DFT results

formula	symmetry	case	functional	remark	E_form [eV per atom]
CaPbTi2O6	I-42m	-	DFT (PBE)	doubtful: it includes the strain energy of another functional's geometry	-2.66
SnPb4Ge5	Imm2	-	SCAN	-	0.18
Y3GaO6	R3	-	DFT (PBE)	-	-3.07
zinc blende SiSn	-	-	r2SCAN meta-GGA	doubtful: it includes the strain energy of another functional's geometry	0.15
ZrPtS2Se2	Pm	-	r2SCAN+rVV10	doubtful: it includes the strain energy of another functional's geometry	-1.01
TaNb2N3	P-6m2	-	DFT (PBE)	-	-1.14
Bi2Te2S	-	two-dimensional structure	r2SCAN meta-GGA	doubtful: it includes the strain energy of another functional's geometry	-0.32
YPb2NbO6	Amm2	-	DFT (PBEsol)	-	-2.35
Ga6SbAs5	P3m1	-	DFT (PBEsol)	-	-0.25
CdMg4S3Se2	R3m	-	optB88-vdW	-	-1.43
IrNiSi	Amm2	-	DFT-LDA	doubtful: it includes the strain energy of another functional's geometry	-0.47
BaMgS2	R-3m	-	r2SCAN+D3(BJ)	doubtful: it includes the strain energy of another functional's geometry	-1.98
Heusler TiRu2Al	-	-	DFT (PBE)	-	-0.74
YCr6Ge5Si	Cmcm	-	DFT (PBE)	-	-0.23
CsNiHfF7	Cmcm	-	PBE+U	-	-3.42
TaNb2P3	Fdd2	-	BLYP	-	-0.85